Calculated properties

r²SCAN+rVV10//rev-vdW-DF2 run on dissociation of adsorbed BH₃ into BH₂* and H* on Ru(0001) bearing 1.3 hexafluoroacetylacetonate per nm², 1.59 nm² cell, hfac: hexafluoroacetylacetonate (remark: the same calculation in rev-vdW-DF2 missed its lab check on clean surfaces' barriers; the clean surface's cell may differ in width) finished: TS energy shift, covered minus clean surface, gas-referenced = -0.05 eV
RPBE//rev-vdW-DF2 run on dissociation of adsorbed HCOOH into adsorbed CHOH and O on CO-precovered Mo(321) (9.0 CO per nm²), A = 1.11 nm² (remark: the layer has a lower arrangement that the search missed; the barrier may be too high, as the path starts above the reactants' lowest state; the layer rearranges into a higher form than its reference, and a lower one may exist; the search may have missed a lower arrangement of the layer) finished: TS energy shift, covered minus clean surface, gas-referenced = 0.44 eV
rev-vdW-DF2 run on the reaction Rh(hfac)(CO)2* → Rh(CF3C(O)CC(CF3)O)(CO)2* + H* on Rh(211) precovered with 10.1 H per nm², 1.78 nm² cell, hfac: hexafluoroacetylacetonate (remark: this method missed its lab check on clean surfaces' barriers; the barrier may be far too high, as the path may not begin at the reactant's lowest pose; it binds differently on the clean surface) finished: TS energy shift, covered minus clean surface, gas-referenced = 0.89 eV
RPBE//rev-vdW-DF2 run on the reaction HCHO* → HCO* + H* on Ir(111) precovered with 2.9 PF3 per nm², 1.03 nm² cell (remark: the saddle is mainly another motion than the bond's breaking; the clean surface's value is doubtful) finished: TS energy shift, covered minus clean surface, gas-referenced = 0.01 eV